crystal, symmetry, system, theory, strain energy [meV atom⁻¹], uniaxial tensile stress (negative in compression) [GPa]
NiFe, R-3m, -2% axial strain in the [11-20] direction, MEAM (force field), 3.204, -4.668